Calculated properties

SrRuIrP2 (I-4m2) was studied in r²SCAN, where its intensity reflection coefficient at 450 nm equals 36 %, its intensity reflection coefficient at 550 nm equals 42 %, its intensity reflection coefficient at 633 nm equals 46 % and its intensity reflection coefficient at 650 nm equals 48 %.

Mg$_5$Al$_2$Sn (No. 140) was studied in r²SCAN, where its intensity reflection coefficient at 450 nm equals 77 %, its intensity reflection coefficient at 550 nm equals 75 %, its intensity reflection coefficient at 633 nm equals 75 % and its intensity reflection coefficient at 650 nm equals 76 %.

Zr$_2$Pd$_3$Al (No. 194) was studied in r²SCAN, where its intensity reflection coefficient at 450 nm equals 58 %, its intensity reflection coefficient at 550 nm equals 56 %, its intensity reflection coefficient at 633 nm equals 57 % and its intensity reflection coefficient at 650 nm equals 59 %.

CoNi$_2$Sb$_6$ (No. 162) was studied in r²SCAN, where its intensity reflection coefficient at 450 nm equals 67 %, its intensity reflection coefficient at 550 nm equals 67 %, its intensity reflection coefficient at 633 nm equals 66 % and its intensity reflection coefficient at 650 nm equals 66 %.